r²SCAN+rVV10 run on perovskite-type BaTiO3 in which yttrium replaces 4 of the barium atoms and aluminum replaces 4 of the titanium atoms in 8 formula units, single SQS, zero stress, space group P1 (remark: not checked against measurements) finished: Y effective coordination number = 7.9, maximum Y displacement from the ideal position = 0.47 Å, ⟨Ti–X⟩ bond length = 1.943 Å, d_min of Ti bonds = 1.839 Å, Ti effective coordination number = 5.7, maximum Ti displacement from the ideal position = 0.17 Å